| Crystal | Symmetry | Method | CIELAB lightness | a* | CIE 1976 b* coordinate | C* (CIELAB color) |
|---|---|---|---|---|---|---|
| CuIr2Ba | R3m, no. 160 | DFT (r2SCAN) | 72 | 0.00 | 0.00 | 0.00 |
| Ni2YAsN | Cmcm, no. 63 | DFT (r2SCAN) | 69 | 6 | 4 | 7 |